Simulation summary

We ran r2SCAN+rVV10 on Br-substituted α-Al<sub>2</sub>O<sub>3</sub>(1-102) (initially bare, 4.1 O replaced per nm², 2 Br per replaced O) (simulation cell with a 1.22 nm² cross-section parallel to the surface) (remark: a rebuilt layer, which a real surface needn't reach; from a provisional projection) and found that its mean Br-Al ICOHP for added bromine bonded to 2 Al is -4.09 eV and its mean Br-Al bond order (ICOBI) for added Br bonded to 2 Al is 0.52.